DFT results

When Al2 Li1 Na1 Se4 (C2221) is calculated with PBEsol, the hole effective mass (harmonic mean over directions) is 0.855 mₑ, the isotropic shear modulus μ (Hill approximation) is 8.81 GPa, the VRH-averaged elastic modulus E is 23.84 GPa, the Poisson's ratio from the Hill-averaged bulk and shear moduli is 0.352 and the longitudinal sound speed in the polycrystalline material is 3.421 km/s.
We ran LDA on ordered In0.5Ga0.5N (P3m1) (under +1.2% shear between [0001] and [1-100]) and found that its hole effective mass (harmonic mean over directions) is 0.197 mₑ, its energy difference ΔE with respect to the unstrained lattice is 0.374 meV atom⁻¹ and its σ_shear is 0.751 GPa.
We ran PBE on CaZrO3 (R-3) (remark: doubtful) and found that its hole effective mass (harmonic mean over directions) is 2.607 mₑ.
When HfSn3S8 (C2/m) is calculated with TPSS, the hole effective mass (harmonic mean over directions) is 0.754 mₑ.